Computed values

With DD-RSH-CAM, we obtain for Cl_F (site 3 of 3) in monoclinic strontium gallium fluoride SrGaF5 (space group C2/c, #15) (1 out of 20) a theoretical widest gap near the Fermi level of 10.11 eV and a theoretical gap between filled and empty levels of 10.11 eV.
With DFT-LDA, we obtain for Hg_Ga (site 1 of 6) in trigonal Ga6 Se5 Te1 (space group P3m1, #156) (1 out of 18) a theoretical widest gap near the Fermi level of 0.260 eV and a theoretical gap between filled and empty levels of 0.000 eV.